First-principles data

Q: What does r²SCAN give for the (001) surface plane of tetragonal Cu6Ba2P5 [I4/mmm, No. 139]?
A: The surface energy σ is 0.72 J/m2.

Task: estimate the r²SCAN result for the (01-18) surface of CdGaSbS [R3m].
Answer: surface energy σ 0.48 J/m2

Task: estimate the derived from r2SCAN and from diffusion Monte Carlo on cohesion (with LDA's fixed nodes) result for monoclinic Y2O3 [C2/m, No. 12].
Answer: E_coh/V (DMC) 0.530 eV/Å³

Task: estimate the r2SCAN+rVV10 result for YInO3 [P63/mmc].
Answer: shear modulus μ 63 GPa and modulus of elasticity 168 GPa

Task: estimate the r2SCAN+U result for triclinic V4Mn3Cs3O16 [P-1, No. 2].
Answer: shear modulus μ 21 GPa and modulus of elasticity 52 GPa

Task: estimate the PBEsol+DMFT at 600 K with a fixed double counting, paramagnetic result for CsTaTe3 [P63/mmc].
Answer: energy gap from paramagnetic DMFT 0.0 eV, DMFT mass enhancement 1.00, Sommerfeld parameter γ per f.u. in dynamical mean-field theory (DMFT) 2.9 mJ/(mol K²), highest DMFT-calculated instantaneous local moment along the quantization axis 1.63 Bohr magnetons and largest persistent on-site moment along one axis in the paramagnetic DMFT solution 0.00 Bohr magnetons

Task: estimate the r²SCAN result for orthorhombic FeMnB2 [Pmc2_1, No. 26].
Answer: volume 8.3 Å³/atom

Q: What does HSE give for tetragonal CdCu2Br4 [I-42m, No. 121]?
A: The theoretical lowest direct bandgap is 2.35 eV.